First-principles data

DFT (r2SCAN) predicts that Mn in place of Si at the coincidence heterointerface of tetragonal MoSi₂(110) and Si-terminated zinc-blende (3C) SiC(111) (1 solute per 0.71 nm², 4:9 surface unit cell match, twist angle 0.1°, SiC strain -2% and -2.3%) (remark: not checked against measurements; an idealized interface, with no sites tried inside the SiC; includes a transfer of charge that parted faces wouldn't have) has an energy of segregation to the SiC free surface created by fracture, from a substitutional site in bulk MoSi₂ (negative if exothermic) of -0.31 eV.

DFT (r2SCAN) predicts that Mn substituting for Mo at the coincidence interface of tetragonal MoSi2(110) with N-terminated TiN(111) (one solute atom per 0.71 nm², matched at 4:9 surface cells, rotated by 0.1°, TiN strained by 0.9% and 0.6%) (remark: not checked against measurements; an idealized interface, with no sites tried inside the TiN; a lower, rearranged form isn't counted; the host has moments that may be an artifact; the fracture surfaces are metastable) has an E_seg^FS, substitutional solute from bulk MoSi₂ to the MoSi₂ fracture surface (negative = bound) of -2.41 eV.

DFT (r2SCAN) predicts that B substituting for Si at the coincidence interface of tetragonal MoSi2(110) with N-terminated WC-type TaN(0001) (one solute atom per 0.71 nm², matched at 4:9 surface cells, rotated by 0.1°, TaN strained by 2.8% and 2.5%) (remark: not checked against measurements; an idealized interface, with no sites tried inside the TaN; the host has moments that may be an artifact; the fracture surfaces are metastable) has an energy of segregation to the TaN free surface created by fracture, from a substitutional site in bulk MoSi₂ (negative if exothermic) of -1.30 eV.